DFT results

Q: What does DFT-PBEsol give for Ga$_3$SbBi$_2$ [P3m1] (same cell size and shape as In$_3$SbBi$_2$)?
A: The density of electronic states g(E) within roughly 0.2 eV on either side of the Fermi level is 0.133 states/eV per atom.

Q: What does DFT-PBE give for Re2Cr [P-3m1] (-2.4% biaxial strain in the (10-10) plane)?
A: The unit-cell parameter c is 6.404 Å, the crystallographic density D$_x$ is 17.11 g/cm3, the average nearest-neighbor distance is 2.594 Å, the minimum distance from Cr to its nearest neighbors is 2.594 Å, the longest Cr bond length in the first coordination shell is 2.759 Å and the out-of-plane strain ε$_⊥$ for the (10$\bar{1}$0) orientation is 2.291 %.

Q: What does HSE06@PBE give for HfSi5N8 [Pm] (on the lattice of GeSi5N8)?
A: The calculated minimum direct band gap is 4.673 eV.

Task: estimate the HSE06@PBE result for a sheet of Ge$_2$S$_3$Se (remark: doubtful: the step to a band edge, which was taken from another method's bands, may not hold here).
Answer: calculated minimum direct band gap 0.953 eV

Q: What does DFT (r2SCAN) give for SiGa [I-4m2] (remark: doubtful: it includes the strain energy of another functional's geometry)?
A: The formation energy is 0.4 eV atom⁻¹.

Q: What does MACE-MPA-0 (machine-learned potential) give for La$_2$NiSnO$_6$ (lanthanum nickel tin oxide) [P2$_1$/c] (ε$_{biax}$ = +1.5% in the (001) plane)?
A: The volume per atom is 13 Å^3/atom.

Q: What does PW91 give for HfCrSb$_2$ (hafnium chromium antimonide) [P$\bar{3}$m1] (remark: not the ground state)?
A: The formation energy is -0.2 eV atom⁻¹.

Q: What does DFT-PBEsol give for SrPbZr$_2$O$_6$ (strontium lead zirconium oxide) [I$\bar{4}$2m] (ε$_{biax}$ = -3% in the (001) plane) (remark: doubtful)?
A: The hole effective mass (harmonic mean over directions) is 1.087 mₑ.